Calculated properties

With HSE, we obtain for interstitial H near the interface of amorphous HfO2 on amorphous SiO2 (5.5 Å into the amorphous HfO2 from interface 2, bonded to 1 O at charge +2, bonded to 3 Hf at charge -1) (remark: one site in one model; this method missed its lab check) a transition level above valence band of amorphous HfO2 (+1/-1) of 3.99 eV, a transition level below conduction band of amorphous HfO2 (+1/-1) of 1.57 eV, a transition level above valence band of amorphous SiO2 (+1/-1) of 4.54 eV and a transition level below conduction band of amorphous SiO2 (+1/-1) of 2.93 eV.